Calculated properties

Q: What does r2SCAN+U give for NaMnPO4 (space group Cmcm)?
A: The electron effective mass along [010] is 0.48 m_0, the conduction-band effective mass along c is 0.48 m_0 and the electron effective mass along the a axis is 0.49 m_0.

Q: What does r2SCAN+rVV10 give for Br2Pb3Po2 (space group C2/m)?
A: The electron effective mass along [010] is 0.12 m_0, the electron effective mass at 4° from the a axis is 0.25 m_0 and the electron effective mass at 4° from the normal to the ab plane is 0.74 m_0.

Task: estimate the r2SCAN result for Cr2S3 (space group P-1).
Answer: effective electron mass at 17° to the [110] direction 1.2 m_0, electron effective mass at 16° from the normal to the ab plane 1.9 m_0 and effective electron mass at 11° to the [1−10] direction 5.1 m_0

Task: estimate the r2SCAN result for Li4O5Po (space group P-1).
Answer: effective electron mass at 25° to the [11−1] direction 0.57 m_0, effective electron mass at 17° to the [111] direction 0.75 m_0 and electron effective mass me* (21° off the b-axis) 0.86 m_0